DFT results

At the Boltzmann equation in r2SCAN level, scheelite-type KTcO4 (I41/a) shows a proportion of κL due to wave-like phonon tunnelling at 300 K (Boltzmann equation, r2SCAN) of 24.83 %, a lattice thermal conductivity anisotropy ratio κ_max/κ_min at 300 K (BTE, r2SCAN) of 1.02, a minimum over directions of the r2SCAN lattice thermal conductivity (LTC) at 300 K of 0.89 W/mK, a r2SCAN Boltzmann-equation mean phonon linewidth relative to frequency at 300 K of 6.23 % and an average κL at 300 K (BTE, r2SCAN) of 0.90 W/mK.

According to Boltzmann equation in r2SCAN+rVV10, Y2AuTe (Cmcm) has a proportion of κL due to wave-like phonon tunnelling at 300 K (Boltzmann equation, r2SCAN) of 3.63 % and a r2SCAN Boltzmann-equation mean phonon linewidth relative to frequency at 300 K of 1.32 %.

At the Boltzmann equation in r2SCAN level, double perovskite calcium orthotellurate shows a proportion of κL due to wave-like phonon tunnelling at 300 K (Boltzmann equation, r2SCAN) of 15.97 %, a lattice thermal conductivity anisotropy ratio κ_max/κ_min at 300 K (BTE, r2SCAN) of 1.09, a lowest directional κL at 300 K (r2SCAN, phonon BTE) of 3.17 W/mK, a mean relative phonon linewidth at 300 K (r2SCAN) of 2.9 % and an average κL at 300 K (BTE, r2SCAN) of 3.35 W/mK.

At the Boltzmann equation in r2SCAN level, Cu1 In1 O8 W2 (C2/c) shows a proportion of κL due to wave-like phonon tunnelling at 300 K (Boltzmann equation, r2SCAN) of 12.25 %, a lattice thermal conductivity anisotropy ratio κ_max/κ_min at 300 K (BTE, r2SCAN) of 2.14, a lowest directional κL at 300 K (r2SCAN, phonon BTE) of 2.32 W/mK, a r2SCAN Boltzmann-equation mean phonon linewidth relative to frequency at 300 K of 2.35 % and an orientationally averaged κ_lat at 300 K from r2SCAN of 3.37 W/mK.